Computed values

Calculations on the mercury cobalt plutonium oxide HgCoPu<sub>2</sub>O<sub>8</sub> (#65) with DFT-HSE06 yield a calculated minimum direct energy gap of 1.99 eV.
Calculations on the potassium actinium zirconium sulfide K<sub>3</sub>Ac<sub>3</sub>ZrS<sub>8</sub> (#166) with r2SCAN+rVV10 yield a calculated minimum direct energy gap of 2.53 eV and a calculated electronic band gap E<sub>g</sub> with SOC included of 2.48 eV.
Calculations on Li3MnAmN3 (R-3) with DFT-HSE06 yield a calculated minimum direct energy gap of 0.64 eV.
With DFT-HSE06, we obtain for the rubidium thallium yttrium sulfide RbTlY<sub>2</sub>S<sub>4</sub> (#187) a calculated minimum direct energy gap of 3.66 eV, a calculated electronic band gap E<sub>g</sub> with SOC included of 2.48 eV and a calculated direct gap E<sub>g</sub>,dir with spin-orbit coupling included of 3.58 eV.
Calculations on C<sub>10</sub>H<sub>9</sub>O<sub>3</sub>N<sub>2</sub>Cl·H<sub>2</sub>O (#1) with DFT-HSE06 yield a calculated minimum direct energy gap of 3.78 eV and a calculated electronic band gap E<sub>g</sub> with SOC included of 3.78 eV.
As measured, ZrSiO4 (body-centred tetragonal, I41/amd) has a band gap of 6.5 eV (approximate experimental value). With DFT-HSE06, we obtain for reidite (ZrSiO<sub>4</sub>) a calculated minimum direct energy gap of 6.09 eV and a calculated electronic band gap E<sub>g</sub> with SOC included of 5.97 eV.
With DFT-HSE06, we obtain for SrV2F6 (P-31m) a calculated minimum direct energy gap of 3.65 eV.
Calculations on K2LaBiS4 (P2/m) with r2SCAN+rVV10 yield a calculated minimum direct energy gap of 2.54 eV and a calculated electronic band gap E<sub>g</sub> with SOC included of 1.95 eV.
With DFT-HSE06, we obtain for Bi1 La3 O4 Se3 (#38) a calculated minimum direct energy gap of 2.27 eV, a calculated electronic band gap E<sub>g</sub> with SOC included of 1.95 eV and a calculated direct gap E<sub>g</sub>,dir with spin-orbit coupling included of 2.09 eV.
Calculations on Li2Sc2NpS6 (C2/m) with DFT-HSE06 yield a calculated minimum direct energy gap of 2.88 eV.
With DFT-HSE06, we obtain for CeAg₃F₇ (Cm) a calculated minimum direct energy gap of 2.43 eV, a calculated electronic band gap E<sub>g</sub> with SOC included of 2.21 eV and a calculated direct gap E<sub>g</sub>,dir with spin-orbit coupling included of 2.21 eV.
Calculations on As1 Br5 Fr2 (#107) with r2SCAN+rVV10 yield a calculated minimum direct energy gap of 3.00 eV, a calculated electronic band gap E<sub>g</sub> with SOC included of 2.74 eV and a calculated direct gap E<sub>g</sub>,dir with spin-orbit coupling included of 2.94 eV.
Calculations on C16H15CdClN2O2S (P-1) with DFT-HSE06 yield a calculated minimum direct energy gap of 2.69 eV and a calculated electronic band gap E<sub>g</sub> with SOC included of 2.60 eV.
Calculations on H1 Nd1 O5 S1 (#14) with GW (G₀W₀@r2SCAN) (remark: 4f levels left out) yield a calculated minimum direct energy gap of 9.34 eV, a quasi-particle pole strength at the valence band top of 0.80 and a QP renormalization factor Z<sub>CBM</sub> of 0.86.
With DFT-HSE06, we obtain for C<sub>16</sub>H<sub>14</sub>CoN<sub>8</sub> (#14) a calculated minimum direct energy gap of 3.64 eV.
Experiment gives La3TaO7 (orthorhombic weberite, Cmcm) a band gap of 4.6 eV. Calculations on the lanthanum tantalum oxide La<sub>3</sub>TaO<sub>7</sub> (#2) with GW (G₀W₀@r2SCAN) yield a calculated minimum direct energy gap of 5.75 eV, a quasi-particle pole strength at the valence band top of 0.76, a QP renormalization factor Z<sub>CBM</sub> of 0.80, a calculated electronic band gap E<sub>g</sub> with SOC included of 5.69 eV and a calculated direct gap E<sub>g</sub>,dir with spin-orbit coupling included of 5.71 eV.
With DFT-HSE06, we obtain for Ag2 Ba1 Se3 Sn1 Te1 (#1) a calculated minimum direct energy gap of 0.86 eV, a calculated electronic band gap E<sub>g</sub> with SOC included of 0.87 eV and a calculated direct gap E<sub>g</sub>,dir with spin-orbit coupling included of 0.87 eV.
Calculations on the indium gallium fluoride In<sub>5</sub>GaF<sub>8</sub> (#82) with DFT-HSE06 yield a calculated minimum direct energy gap of 3.17 eV and a calculated electronic band gap E<sub>g</sub> with SOC included of 3.10 eV.
Calculations on the cesium thallium lead bromide Cs<sub>3</sub>Tl<sub>3</sub>PbBr<sub>8</sub> (#166) with DFT-HSE06 yield a calculated minimum direct energy gap of 4.04 eV, a calculated electronic band gap E<sub>g</sub> with SOC included of 3.62 eV and a calculated direct gap E<sub>g</sub>,dir with spin-orbit coupling included of 3.68 eV.
Calculations on LiYSiO4 (P21/c) with DFT-r2SCAN yield a calculated minimum direct energy gap of 5.87 eV.
With DFT-HSE06, we obtain for the iron indium aluminum oxide FeIn<sub>2</sub>AlO<sub>6</sub> (#146) a calculated minimum direct energy gap of 3.85 eV.
With DFT-HSE06, we obtain for monoclinic UTl<sub>2</sub>LiS<sub>4</sub> (P2/m) a calculated minimum direct energy gap of 1.72 eV.
With DFT-HSE06, we obtain for the potassium palladium iridium oxide KPdIrO<sub>6</sub> (#149) a calculated minimum direct energy gap of 0.77 eV.
With DFT-HSE06, we obtain for the silver lead chloride Ag<sub>4</sub>PbCl<sub>6</sub> (#8) a calculated minimum direct energy gap of 2.79 eV, a calculated electronic band gap E<sub>g</sub> with SOC included of 2.53 eV and a calculated direct gap E<sub>g</sub>,dir with spin-orbit coupling included of 2.54 eV.
With DFT-r2SCAN, we obtain for I1 O6 Rb2 Sc1 (#166) a calculated minimum direct energy gap of 2.51 eV and a calculated electronic band gap E<sub>g</sub> with SOC included of 2.52 eV.
Calculations on the gold aluminum sulfide AuAlS<sub>2</sub> (#15) with DFT-HSE06 yield a calculated minimum direct energy gap of 3.81 eV, a calculated electronic band gap E<sub>g</sub> with SOC included of 3.49 eV and a calculated direct gap E<sub>g</sub>,dir with spin-orbit coupling included of 3.69 eV.
When Te (P3121) is measured, the band gap is 0.34 eV (300 K). Calculations on trigonal Te (#152) with GW (G₀W₀@r2SCAN) yield a calculated minimum direct energy gap of 0.54 eV, a quasi-particle pole strength at the valence band top of 0.74 and a QP renormalization factor Z<sub>CBM</sub> of 0.74.
Calculations on K2Zn2TeO6 (C2/m) with DFT-HSE06 yield a calculated minimum direct energy gap of 4.11 eV, a calculated electronic band gap E<sub>g</sub> with SOC included of 4.03 eV and a calculated direct gap E<sub>g</sub>,dir with spin-orbit coupling included of 4.11 eV.
With DFT-r2SCAN, we obtain for the sodium calcium neptunium fluoride Na<sub>2</sub>CaNpF<sub>8</sub> (#119) a calculated minimum direct energy gap of 1.78 eV and a calculated electronic band gap E<sub>g</sub> with SOC included of 1.54 eV.
With DFT-HSE06, we obtain for the potassium lithium uranium sulfide KLiU<sub>2</sub>S<sub>4</sub> (#63) a calculated minimum direct energy gap of 0.68 eV.
With DFT-HSE06, we obtain for BaAgPdF6 (P1) a calculated minimum direct energy gap of 2.81 eV.
Calculations on the lithium protactinium ruthenium oxide Li<sub>2</sub>PaRuO<sub>6</sub> (#148) with DFT-HSE06 yield a calculated minimum direct energy gap of 2.58 eV.